Calculated properties

crystal & space group & system & method & remark & result \\
\hline
HfO₂:Y (Pca2₁, 12.5% cation-site substitution, 3.12% of O sites vacant for charge balance) & - & biaxially strained (+2%) (111) film, single Hf₂₈Y₄O₆₂ SQS, coherent polarization reversal, O-crossing path through Pbcm (cation planes traversed) & PBEsol & not checked against measurements & transition-state energy for polarization switching, relative to the initial polar state 190.2 meV per formula unit; ΔE between final and initial polarization states, E_final − E_initial, with dopants kept on their original sites 17.2 meV per formula unit; half of the polarisation reversal 2P_s along the c-axis 72.7 μC/cm² \\
wurtzite GaN with Be on 12.5% of the cation sites and Ge on 12.5% of the cation sites & - & stress-free, one quasi-random Ga36Be6Ge6N48 cell & LDA & the same calculation in r2SCAN+rVV10 missed its lab check & optical dielectric constant normal to the c-axis 5.64; ε∞ (E ∥ c) 5.86 \\
diamond-cubic Ge & Fd3̄m, #227 & substitutional rhodium impurity, lowest formation energy configuration for each q & r2SCAN & - & elastic dipole P at charge +1, Fermi level at the valence band maximum, with Pij = P δij (positive for expansion of the host) -1.5 eV \\
tantalum silicide (TaSi₂) & P6₂22, #180 & vacancy-mediated rhodium diffusion, occupying the Si lattice site, associated with a missing Si atom & RPBE on r2SCAN geometries & not checked against measurements; activation energies built on it missed their lab check & diffusion barrier along [001] 0.88 eV; upper bound on the 3D migration barrier 1.23 eV; highest saddle-point energy for solute jumps, relative to the most stable solute–vacancy pair 0.76 eV \\
otherwise clean GaN(101̄0) slab with a single Mg atom in the nearest like top site that has no bond to the site & - & reaction H* + H* → H2(g) (recombinative desorption) at two bonded surface atoms (Ga-H and N-H), 1.32 nm² surface cell & HSE06-D3(BJ)//r2SCAN+rVV10 & not checked against measurements & reaction energy to the separated products 1.85 eV; reaction energy, final state = products on the surface before desorption 1.68 eV; desorption energy of the gas-phase product 0.17 eV \\
reaction Si3H8* → SiH3SiHSiH3* + H* on Si-terminated IrSi(011) (axes b < a < c) precovered with 2.5 CH2CHCH2 per nm² & - & surface cell area 1.57 nm² & harmonic transition-state theory on RPBE//rev-vdW-DF2 & it may split as it lands; the layer rearranges into a higher form than its reference, and a lower one may exist; the reactant is unbound in this method, so this means little & log10 kf(200 °C) in s⁻¹ -5.1; log10 kf(300 °C) in s⁻¹ -2.2; log10 kf(400 °C) in s⁻¹ -0.1 \\
HfSiO₄ & I4₁/amd, #141 & vacancy–yttrium complex (Va_O–Y_Hf), charge 0, spin 1/2, about Cs symmetry, nucleus: Hf with 8 O at 2.09 to 2.27 Å, 3.64 Å from the atom with the most spin & DD-PBE0 on HSE06 geometries & this charge is never the stable one; the isotropic part lacks core polarization & isotropic component of the ¹⁷⁷Hf hyperfine tensor 24.5 MHz; axial part (A∥ − A_iso)/2 of the ¹⁷⁷Hf hyperfine tensor 2.04 MHz \\
amorphous In-Ga-Zn oxide (In:Ga:Zn = 4:1:1) & - & In atom (with a share of the trapped electrons; neighbours O at 2.18, 2.21, 2.21, 2.25 and 2.36 Å; nearest metal In at 2.89 Å; 3.93 Å from the defect) at interstitial H (charge -1; as a hydroxyl; nearest metals In at 2.6 Å, In at 2.7 Å, In at 2.8 Å, Zn at 3.2 Å and In at 3.2 Å) & r2SCAN & such values missed their lab check, which had only other elements; a learned potential made the glass; it may ionize in a larger cell; metals trap two of the electrons, and in HSE06 such forms are almost never as stable as charge +1 & ¹¹⁵In nuclear quadrupole coupling constant (C_Q) 202 MHz; electric-field-gradient (EFG) asymmetry η 0.26 \\
bare Co(0001) surface & - & N atom (bonded to N, and to 3 Co of the surface) of intact adsorbed N2O, at a coverage of 1.19/nm² & r2SCAN ΔSCF on r2SCAN+rVV10 geometries & at best metastable, as a reacted form is lower & N 1s binding energy (referenced to the Fermi level, calibrated to one measured line) 397.76 eV \\
Mg diffusion along the coincidence interface of Cu(111) with two sheets of graphene & - & lattice-matched at 12:13 surface cells with a 16.1° twist, mismatch strain of -1.5% and -1.5% taken up by graphene & rev-vdW-DF2 & the same calculation in r2SCAN missed its lab check; an idealized interface & ΔE_seg (reference: most stable solute site in bulk Cu, negative = segregation favored) -0.47 eV \\
silicon vacancy close to the Si(001)/Si₃N₄ interface & - & d = 2.5 Å into Si from interface 1, 4 bonded Si neighbours & HSE06 & one site in one model; includes a wider rearrangement of the stack; the carrier is trapped on other atoms nearby; its rebonding leaves an atom further out short of a bond; not converged with the cell's size; this method missed its lab check & (0/-1) charge transition level above the VBM of amorphous Si₃N₄ 2.17 eV; EC − Et (0/-1, a-Si₃N₄) 2.27 eV; ε(-1/-2) − E_VBM, Si 1.00 eV; E_CBM(Si) − ε(-1/-2) 0.12 eV; (-1/-2) charge transition level above the VBM of amorphous Si₃N₄ 2.53 eV; EC − Et (-1/-2, a-Si₃N₄) 1.91 eV \\
sp²-bonded amorphous BN with a single Ag interstitial & - & charge state -1, EF at midgap, averaged over the lowest-energy site of each cell & r2SCAN+rVV10 on r2SCAN geometries & not checked against measurements; the glass is a bond-switching model; the guest binds to a flaw of the glass in some cells; the glass settled further in some cells; charge or spin leaves the guest in some cells & solution energy with respect to elemental bulk Ag 2.07 eV; solution energy relative to a free silver atom -1.10 eV \\
Cl diffusion along the coincidence interface of Cu(111) with C-terminated 3C-SiC(-1-1-1) & - & matched at 13:9 surface cells, rotated by 13.9°, SiC strained by -1.4% and -1.4% & r2SCAN & this method missed its lab check; an idealized interface & sum of migration energy along [1̄01] and any defect formation energy 1.75 eV; sum of migration energy along [12̄1] and any defect formation energy 1.75 eV; activation energy in the easiest direction minus the bulk value 0.31 eV; activation energy in the easiest direction minus the bulk value, plus the segregation energy -0.66 eV \\
iridium oxide (IrO₂) & P4₂/mnm, #136 & vacancy-mediated silver diffusion, occupying the Ir lattice site, associated with a missing Ir atom & PBEsol on r2SCAN geometries & not checked against measurements; a structure wasn't relaxed in its final electronic state & vacancy–solute binding energy, positive for attraction 0.09 eV \\
Pb diffusion along the coincidence interface of Rh(111) with Al-terminated α-Al2O3(0001) & - & matched at 3:1 surface cells, rotated by 30°, Al2O3 strained by -2.2% and -2.2% & r2SCAN & this method missed its lab check; an idealized interface; the cell's two interfaces act on each other across the thin layer & Pb–V pair migration energy along [1̄01] (Rh sites) 1.94 eV; Pb–V pair migration energy along [12̄1] (Rh sites) 1.94 eV \\
non-crystalline Na₂Si₂O₅ & - & reaction Na-O + HF → Na-F + H-O of one molecule with one Na-O bond, site: one bond selected for low TS energy, length: 2.55 Å, attacked Na neighbours: 5 O, leaving O neighbours: 1 Si + 3 Na, angles to the bond at O: 84°, 89°, 161° & r2SCAN on r2SCAN+rVV10 geometries & the same calculation in r2SCAN+rVV10 missed its lab check on reaction energies; a learned potential made the glass; other bonds change too; the search is unsure in glasses with a metal; the molecule falls apart with no barrier; the attacked bond doesn't fully break & product-state energy with the free molecule plus empty glass as the zero of energy (negative = more stable) -1.69 eV \\